Computed values

Within BEEF-vdW + harmonic transition-state theory on rescaled rev-vdW-DF2 geometries and vibrations, B penetration into Cu(110) (starting at the energetically preferred surface site and ending at the preferred site in the first 2.15 Å below the surface, 1.8 B atoms/nm²) (remark: not checked against measurements; the saddle leads to a state with a displaced host atom) is found to have a decimal logarithm of the rate constant k in reciprocal seconds at 200 °C of 10.5, a decimal logarithm of the rate constant k in reciprocal seconds at 300 °C of 10.9 and a decimal logarithm of the rate constant k in reciprocal seconds at 400 °C of 11.2. Rhenium diffusing interstitially in IrO<sub>2</sub> (P4<sub>2</sub>/mnm) was studied in optB86b-vdW on r²SCAN geometries (remark: not checked against measurements), where its migration energy along [001] equals 0.75 eV, its migration barrier in all three dimensions equals 1.42 eV, its solution energy at the highest saddle point, relative to bulk Re equals 4.96 eV, its true interstitial energy above the ground-state configuration on a host lattice site equals 0.35 eV and its activation energy for migration as a true interstitial, with no stop on a host atom's site equals 0.40 eV. Within r2SCAN, interstitial H in amorphous In-Ga-Zn oxide (In:Ga:Zn = 5:1:6) (162-atom sample no. 3, Fermi level at the conduction band minimum, against ½H2) (remark: a learned potential made the glass; the activation energy is too high, to judge by measurements) is found to have a combined formation (lowest) and long-range migration energy, E<sub>f</sub> + E<sub>b</sub>, in the +1 charge state of -0.30 eV. the reaction ScCp2Cl* + Si* → ScCp2* + SiCl* on Sc/Si-terminated ScSi(010) (axes c < a < b) was studied in r²SCAN+rVV10//rev-vdW-DF2 (remark: the same calculation in rev-vdW-DF2 missed its lab check; no saddle, and the path may rise further), where its ΔE<sub>max</sub> of the proposed path vs. separately adsorbed reactants equals 2.76 eV.